| crystal | theory | remark | transition-state enthalpy at 298 K (relative to the separated reactants, singlet path, step 2 of 2) [kJ/mol] |
|---|---|---|---|
| bimolecular gas-phase exchange WF<sub>6</sub> + AlH<sub>3</sub> → WHF<sub>5</sub> + AlH<sub>2</sub>F | r2SCAN-D4//ωB97X-D3(BJ) | not checked against measurements | -54.8 |